At the r²SCAN level, (111) cleavage with Ag replacing Cu atoms at the fracture plane in copper (Cu) (#225) (4.52 Ag atoms/nm² (1 per 4 primitive surface cells), charge-neutral supercell, cleaved between atomic layers 2.06 Å apart) (remark: this method missed its lab check) shows a change in relaxed work of separation per Ag atom (bulk-to-surface segregation energy, negative if embrittling) of -0.57 eV and a relative shift of the relaxed separation work from the pure-crystal value of -13.1 %.